DFT results

According to r2SCAN+rVV10, Li2CdSn2 (I41/amd) has a D_calc of 5.41 g/cm3, a formation energy ΔE_cp relative to the most competing phases of 4 meV atom⁻¹, an E_coh of 2.59 eV atom⁻¹ and a DOS at the Fermi level of 0.10 per eV per atom.